Simulation summary

Compound, Symmetry, Case, Theory, Remark, Result
MgO, Fm-3m, Co on Mg's site, HSE, less sure for a partly filled d or f shell; the host's gap may be too narrow; this method missed its lab check, transition level above valence band (+2/+1) 0.34 eV; transition level below conduction band (+2/+1) 6.20 eV; transition level above valence band (+1/0) 1.69 eV; transition level below conduction band (+1/0) 4.84 eV; transition level above valence band (0/-1) 5.10 eV; transition level below conduction band (0/-1) 1.44 eV
cubic C, Fd3̄m, interstitial Au (Auᵢ), r²SCAN with HSE06 band edges, "a lower state may be missing; not converged with the cell's size; spin-orbit coupling matters here, and is left out; less sure for a partly filled d or f shell; the host's gap may be too narrow; the guest may have taken a host atom's site", transition level above valence band (+1/-1) 3.35 eV; transition level below conduction band (+1/-1) 1.95 eV